Compound, Functional, Work of separation [J/m²], Interface dipole [eV]
Imma NiFe2O4(100) [spinel (110)] on I4mm Pb2ZrTiO6(100) [perovskite (110)], r2SCAN+rVV10, 2.52, 1.87